Calculated properties

clean β2(2×4)-reconstructed InAs(001), neutral Si atom on In's site, A = 2.96 nm² per surface cell; RPBE//r2SCAN+rVV10 (remark: r2SCAN+rVV10 missed its lab check); segregation energy from the sixth atomic layer to the second atomic layer (a fourfold site) (negative if favourable) -0.04 eV; segregation energy from the sixth atomic layer to the second atomic layer (a threefold site) (negative if favourable) 0.31 eV; segregation energy from the sixth atomic layer to the fourth atomic layer (negative if favourable) -0.13 eV